DFT results

Q: What does DFT (PBE) give for Pb2ZrSnO6 (Pmm2) (+1% biaxial strain in the (001) plane)?
A: The directionally averaged hole effective mass (harmonic mean) is 0.705 m₀, the strain energy is 1.905 meV atom⁻¹ and the mean in-plane stress σ_∥ (positive = tensile) is 2.211 GPa.

Q: What does DFT-LDA give for ReSSe3W (P3m1, no. 156)?
A: The volume is 18.7 A^3/atom.

Q: What does r²SCAN+D3(BJ) give for O3TlY (R32, no. 155) (remark: without LO-TO splitting)?
A: The ω_max(Γ) is 564 1/cm.

Task: estimate the rev-vdW-DF2 result for NiPS3 (nickel phosphorus trisulfide) (C2/m, no. 12) (+5.4% shear strain between [010] and [001]).
Answer: mean NN distance 2.123 Å, minimum distance from S to its nearest neighbors 2.048 Å and maximum first-shell bond length around sulfur 2.053 Å

Task: estimate the DFT (PBEsol) result for TiTa2Si6 (C222) (-3% uniaxial strain along [010], other dimensions held).
Answer: N(E) within ~0.2 eV of E_F 0.225 states/eV per atom, strain energy 16.60 meV atom⁻¹ and σ (uniaxial, tension positive) -12.91 GPa

Task: estimate the DFT (PBE) result for InGa3Al2N6 (P3m1) (+2.25% biaxial strain in the (0001) plane).
Answer: ε_⊥ (normal to the (0001) plane) -1.122 %

Task: estimate the r²SCAN+D4 result for Ag4C2N3F3 (P-62m).
Answer: N(E) within ~0.4 eV of E_F 0.431 states/eV per atom

Q: What does MACE-MPA-0 (machine-learned potential) give for Co2NiPt (P4/mmm, no. 123)?
A: The elastic modulus C44 is 139.5 GPa, the Voigt-Reuss-Hill Poisson ratio ν_VRH is 0.273, the polycrystalline longitudinal sound velocity is 5.430 km/s, the v_t (polycrystal) is 3.036 km/s and the θ_D from the mean sound velocity is 435.8 K.

Q: What does DFT (PBE) give for N2OTi2 (Cmc2_1, no. 36) (-3% uniaxial strain along [001], other dimensions held)?
A: The strain energy is 5.964 meV atom⁻¹ and the σ (uniaxial, tension positive) is -3.250 GPa.

Q: What does r2SCAN meta-GGA give for Ge7Si4Sn (Cm, no. 8) (remark: doubtful: the gap is so narrow that the bands may be inverted)?
A: The m_e* is 0.19 m₀.

Task: estimate the DFT (PBEsol) result for GeSe2Sn (R-3m, no. 166) (+3.6% uniaxial strain along [11-20], other dimensions held).
Answer: computed band gap 0.00 eV

Q: What does DFT (PBEsol) give for HfO4W (Cmmm, no. 65)?
A: The formation energy per atom is -2.60 eV/atom.

Task: estimate the GW (G0W0 from PBE) result for LaTaO4 (P-4m2).
Answer: computed band gap 3.13 eV

Q: What does HSE06@PBE give for AuCl6Cs2Na (I4/mmm, no. 139)?
A: The computed band gap is 2.34 eV.

Q: What does r2SCAN meta-GGA give for CoCuGeSi (Pm) (remark: doubtful: it includes the strain energy of another functional's geometry)?
A: The formation energy per atom is -0.07 eV/atom.

Task: estimate the PET-MAD-S 1.6 (machine-learned potential) result for Hf2Si4TiZr (Pm, no. 6) (remark: without LO-TO splitting).
Answer: ω_max(Γ) 416 1/cm